First-principles data

PBEsol run on AgTeO (space group P1), -1% biaxial strain in the (001) plane finished: calculated Eg (direct) = 1.212 eV
r2SCAN+D3(BJ) run on ordered Hf0.5Zr0.5Se1.75Te0.25 (space group Pm) finished: unit-cell parameter a = 6.568 angstrom, unit-cell edge length b = 3.797 angstrom, unit cell dimension c = 12.60 angstrom, ρ = 6.445 g/cm^3, mean distance to the closest neighbouring atom = 2.688 angstrom, cell angle beta (conventional cell) = 90.13 °
MS0 run on AgPdIn2Bi2 (space group F222) finished: cell volume per atom = 23 Å³/atom
r2SCAN+SOC run on Hf2MoPd (space group Cmmm) finished: cell volume per atom = 18 Å³/atom
HSEsol run on cubic calcium fluoride, +1.12% shear strain between [001] and [110] finished: calculated band-gap energy = 9.3 eV; vs measured: unstrained CaF2 (Fm-3m): band gap 12.1 eV (bulk)
r2SCAN run on Au3NbS3Te (space group R3m) finished: cell volume per atom = 27 Å³/atom
PBEsol run on ordered KIn0.5Ga0.5H2 (space group Amm2) finished: enthalpy of formation = -0.2 eV/atom
TM run on antiperovskite Sr3PbO (space group Pm-3m) finished: enthalpy of formation = -1.5 eV/atom
PBEsol run on Sr2Fe2OS2Cl2 (space group I4/mmm), +2% uniaxial strain along [001] finished: net spin moment = 0.9 μB/atom
PBEsol run on ordered Al0.75Ga0.25P0.5As0.5 (space group Amm2), +1.6% uniaxial strain along [100] finished: cell volume per atom = 22 Å³/atom
r2SCAN run on RhPtO2 (space group R-3m) finished: cell volume per atom = 12 Å³/atom
PET-MAD-S 1.6+D3(BJ) (machine-learned potential) run on ordered AlSe0.5S0.5 (space group R3m) finished: incompressibility = 23 GPa
r2SCAN run on ordered Cs0.5Rb0.5S (space group Pmc21) finished: direction-averaged hole mass mh (harmonic mean) = 1.081 m_e
HISS run on Ti6PdPt (space group Pm-3) finished: incompressibility = 170 GPa
RPA@r2SCAN run on ordered Al0.25Ga0.75N (space group Pm-3m) finished: energy relative to the composition-weighted average of AlN and GaN in their Fm-3m forms = 26.16 meV per atom
DD-r2SCANH run on ordered RaBa1.5Sr0.5Se3 (space group Cm) finished: calculated band-gap energy = 3.6 eV